DFT results

When CaAl3Zn in I4mm (on the lattice of CaMg3Zn) is calculated with r2SCAN meta-GGA, the average nearest-neighbor distance ⟨dNN⟩ is 2.882 Å and the mean distance between the Al site and its first-shell neighbors is 2.924 Å.
We ran HSE06 hybrid DFT on KNaTa2O6 in Fm-3m (-4.5% biaxial strain in the (001) plane, other dimensions held) and found that its average nearest-neighbor distance ⟨dNN⟩ is 2.068 Å, its shortest Ta–X distance (X in the first shell) is 1.893 Å and its largest Ta–ligand distance in the first coordination shell is 1.982 Å.
When rhombohedral Al4BP5 in R3m (with the lattice vectors of Al4BAs5) is calculated with r2SCAN meta-GGA, the average nearest-neighbor distance ⟨dNN⟩ is 2.329 Å and the mean distance between the P site and its first-shell neighbors is 2.392 Å.
We ran r2SCAN meta-GGA on tetragonal Hf5Cd in P4/mmm (+2% strain along the [100] axis, no transverse cell relaxation) and found that its average nearest-neighbor distance ⟨dNN⟩ is 3.132 Å, its shortest Hf–X distance (X in the first shell) is 3.123 Å and its largest Hf–ligand distance in the first coordination shell is 3.224 Å.
We ran r2SCAN meta-GGA on tetragonal BeScAlSe4 in I-4 (with the lattice vectors of BeGaAlSe4) and found that its average nearest-neighbor distance ⟨dNN⟩ is 2.290 Å and its average Sc-site bond length (4 nearest neighbors) is 2.529 Å.
When Ca2SrCl6 in P-62m (on the lattice of Ca2SrBr6) is calculated with HSE06 hybrid DFT, the average nearest-neighbor distance ⟨dNN⟩ is 2.973 Å and the mean distance between the Cl site and its first-shell neighbors is 3.478 Å.
When RbClF6 in R-3m (on the lattice of RbBrF6) is calculated with r2SCAN meta-GGA, the average nearest-neighbor distance ⟨dNN⟩ is 1.951 Å and the average Cl-site bond length (6 nearest neighbors) is 1.797 Å.
When trigonal Mo4CuAl3 in P3m1 (with the lattice vectors of Ti4CuAl3) is calculated with r2SCAN meta-GGA, the average nearest-neighbor distance ⟨dNN⟩ is 2.736 Å and the average Mo-site bond length (12 nearest neighbors) is 2.851 Å.
When monoclinic Cs3RbAu2AsP in Pm (with the lattice vectors of Cs3KAu2AsP) is calculated with r2SCAN meta-GGA, the average nearest-neighbor distance ⟨dNN⟩ is 3.025 Å and the average Rb-site bond length (15 nearest neighbors) is 3.948 Å.
When monoclinic Mo2SSe2Te in Pm (+2% equibiaxial strain in (001), other strain components zero) is calculated with HSE06+D3, the average nearest-neighbor distance ⟨dNN⟩ is 2.493 Å, the shortest Se–X distance (X in the first shell) is 2.517 Å and the largest Se–ligand distance in the first coordination shell is 2.535 Å.
When KYS2 in R-3m (+2% biaxial strain in the (11-20) plane, other dimensions held) is calculated with r2SCAN meta-GGA, the average nearest-neighbor distance ⟨dNN⟩ is 2.896 Å, the shortest K–X distance (X in the first shell) is 3.245 Å and the largest K–ligand distance in the first coordination shell is 3.275 Å.
When CdNiSnSe4 in I-4 (on the lattice of CdZnSnSe4) is calculated with r2SCAN meta-GGA, the average nearest-neighbor distance ⟨dNN⟩ is 2.453 Å and the average Ni-site bond length (4 nearest neighbors) is 2.384 Å.
We ran rVV10 on monoclinic PtCl3I in C2/m (+2.4% equibiaxial strain in (001), other strain components zero) and found that its average nearest-neighbor distance ⟨dNN⟩ is 2.462 Å, its shortest Cl–X distance (X in the first shell) is 2.375 Å and its largest Cl–ligand distance in the first coordination shell is 2.486 Å.
When SrCdSi in P63/mmc (on the lattice of SrAgSi) is calculated with r2SCAN meta-GGA, the average nearest-neighbor distance ⟨dNN⟩ is 2.808 Å and the average Cd-site bond length (3 nearest neighbors) is 2.502 Å.
When monoclinic SnHg2TeSSe in P2_1 is calculated with DFT (PBEsol), the average nearest-neighbor distance ⟨dNN⟩ is 2.590 Å, the a-axis length is 6.746 Å, the length of lattice vector b is 6.637 Å, the cell parameter along the c axis is 8.588 Å, the conventional unit-cell parameter β is 109.8 deg and the average Sn-site bond length (4 nearest neighbors) is 2.891 Å.
We ran r2SCAN+rVV10 on monoclinic SnGe3S4 in Pm (+2.4% equibiaxial strain in (001), other strain components zero) and found that its average nearest-neighbor distance ⟨dNN⟩ is 2.458 Å, its shortest Sn–X distance (X in the first shell) is 2.620 Å and its largest Sn–ligand distance in the first coordination shell is 2.641 Å.